Calculated properties

Calculations on ordered Ta0.75Nb0.25Co2 (R3m) with PBE yield a net spin moment of 0.2 μB per atom.